adsorbate-free TiN(100) paired with non-crystalline SiO2 bearing 4.1 OH per square nanometre, initial uptake of bis(cyclopentadienyl)ruthenium after the inhibitor aniline (100 Pa; a layer with a one-molecule gap in each cell wherever it stays), precursor gas at 10 Pa; transition-state theory on rev-vdW-DF2//r2SCAN+rVV10 (no better than guessing on published processes) (remark: this method missed its lab check on sticking probabilities; first steps on ideal surfaces, not a film's selectivity; one patch of a glass that a learned potential made; the limits are for a further step that takes 1 s or no time; the slab has a lower form; this approach missed its lab check on selectivity; uptake on TiN(100) is rough); lower limit of lg(r_TiN(100)/r_SiO2) at 150 °C: 14.2; upper limit of the base-10 logarithm of the uptake rate on TiN(100) relative to SiO2 at 150 °C: 18.1